Simulation summary

bare p(2×2) buckled-dimer (100) surface of silicon modified by adding 1.7 HBr per square nanometer, recoil ejection of H from the surface, H knocked outward at 0° to the surface normal, starting 0.64 Å below the highest atom, 1 H-Si bond to the substrate, 1.18 nm² supercell at 0 K
functional: HSE06 on r²SCAN geometries
remark: the same calculation in r2SCAN missed its lab check on differences between elements' cohesive energies
unrelaxed binding energy of H (cost of removal as a neutral atom, all atoms fixed): 3.49 eV

OH-terminated a-InGaZnO4, reconstructed, then dosed with HCl at 5.2 nm⁻², recoil ejection of ZnCl from the surface, ZnCl pushed outward along the surface normal as a whole, 1 Zn-O and 2 Zn-Cl bonds to the substrate, Zn 1.47 Å under the highest atom, 1.16 nm² surface cell, 0 K
functional: r²SCAN+rVV10 on r²SCAN geometries
remark: not checked against measurements; a learned potential made the glass
energy to remove a neutral ZnCl fragment to infinity without any relaxation: 6.36 eV

Si0.5Ge0.5(100) with Si–Ge dimers carrying OH on the Si and H on the Ge, the Si end alternating from side to side along the row, recoil ejection of Si(OH) from the surface, kick along the outward normal to the group Si(OH) as a whole, which has 2 Si-Ge and 1 Si-Si bonds to the surface and whose Si lies 2.13 Å below the highest atom, 1.22 nm² cell at 0 K
functional: DFT (r2SCAN)
remark: not checked against measurements
energy to remove a neutral Si(OH) fragment to infinity without any relaxation: 5.94 eV

rearranged form of bare monoclinic HfO2(001), then modified (added HCl: 8.5 per nm²), recoil ejection of HCl from the surface, kick to the intact HCl along +normal (outward), no covalent anchoring, Cl topmost atom, cell area 1.06 nm², 0 K
functional: r²SCAN+rVV10 on r²SCAN geometries
remark: not checked against measurements
energy to remove a neutral HCl fragment to infinity without any relaxation: 0.24 eV

initially clean Mo(110) with 1.2 H atoms added per nm², recoil ejection of Mo from the surface, θ = 0° kick along the outward normal to Mo, anchored by 10 Mo-Mo and 1 Mo-H bonds, 1.11 Å below the highest atom, 0.84 nm² cell, 0 K
functional: PBEsol on r²SCAN geometries
remark: the same calculation in r2SCAN missed its lab check on differences between elements' cohesive energies
unrelaxed binding energy of Mo (cost of removal as a neutral atom, all atoms fixed): 9.02 eV

ML MoS2:F (F in place of S, 8.6 per nm²), recoil ejection of MoF from the surface, kick away from the surface along its normal, on MoF as a whole incl. bridging ligands, 3 Mo-S, 2 Mo-F and 2 F-Mo anchoring bonds, Mo 1.90 Å below the topmost atom, 1.40 nm² cell, 0 K
functional: HSE06 on r²SCAN geometries
remark: not checked against measurements
energy to remove a neutral MoF fragment to infinity without any relaxation: 8.93 eV

(101) face of α-cristobalite SiO2 carrying 4.9 F per nm² and then 0.6 added HF per nm², recoil ejection of OH from the surface, OH launched as a whole along the outward normal, its O having 1 bond to surface Si and lying 0.61 Å below the outermost atom, 1.63 nm² surface cell, T = 0 K
functional: RPBE on r²SCAN geometries
remark: not checked against measurements
energy to remove a neutral OH fragment to infinity without any relaxation: 5.60 eV

(0001) surface of β-Si3N4 bearing 6.0 Cl and 6.0 NH per nm², recoil ejection of SiCl from the surface, SiCl recoiling as a unit along the outward normal, bound to the surface by 3 Si–N bonds, its Si initially 1.80 Å below the uppermost atom, 1.50 nm² supercell at 0 K
functional: DFT (r2SCAN)
remark: not checked against measurements
energy to remove a neutral SiCl fragment to infinity without any relaxation: 12.67 eV

GaN(0001) covered with ¾ F per top-layer Ga, recoil ejection of F from the surface, F recoil perpendicular to and away from the surface, site 0.50 Å below the outermost atom, 2 F–Ga surface bonds, cell area 1.05 nm², 0 K
functional: DFT (r2SCAN)
remark: not checked against measurements
unrelaxed binding energy of F (cost of removal as a neutral atom, all atoms fixed): 5.91 eV

initially clean Al(111) with 1.2 O atoms added per nm², recoil ejection of Al from the surface, θ = 0° kick along the outward normal to Al, anchored by 9 Al-Al and 1 Al-O bonds, 0.76 Å below the highest atom, 0.83 nm² cell, 0 K
functional: RPBE on r²SCAN geometries
remark: the same calculation in r2SCAN missed its lab check on differences between elements' cohesive energies
unrelaxed binding energy of Al (cost of removal as a neutral atom, all atoms fixed): 4.17 eV

fluorinated α-Al2O3(0001), with 5.1 terminal F and 5.1 bridging F per nm², recoil ejection of Al from the surface, kick along the outward normal to the Al atom, which has 5 Al-O and 1 Al-F bonds to the surface and lies 3.24 Å below the highest atom, 1.37 nm² cell at 0 K
functional: HSE06 on r²SCAN geometries
remark: not checked against measurements
unrelaxed binding energy of Al (cost of removal as a neutral atom, all atoms fixed): 16.86 eV

initially clean Cu(111) with 6.1 F atoms added per nm², recoil ejection of Cu from the surface, θ = 0° kick along the outward normal to Cu, anchored by 9 Cu-Cu and 1 Cu-F bonds, 1.44 Å below the highest atom, 0.66 nm² cell, 0 K
functional: r²SCAN+rVV10 on r²SCAN geometries
remark: the same calculation in r2SCAN missed its lab check on differences between elements' cohesive energies
unrelaxed binding energy of Cu (cost of removal as a neutral atom, all atoms fixed): 4.79 eV